DFT results

Crystal & Space group & System & Method & Result \\
\hline
alpha-stannous oxide & P4/nmm, #129 & vanadium substituting for tin & DD-RSH-CAM & d$_{min}$(V–O), q = +1 1.93 Å; off-center displacement of V (charge state +1) 0.46 Å \\
rhombohedral LN & R3c, #161 & vanadium substituting for niobium & DD-RSH-CAM & d$_{min}$(V–O), q = +4 1.62 Å; off-center displacement of V (charge state +4) 0.71 Å; d$_{min}$(V–O), q = +3 1.64 Å; off-center displacement of V (charge state +3) 0.51 Å; d$_{min}$(V–O), q = +2 1.64 Å; off-center displacement of V (charge state +2) 0.39 Å \\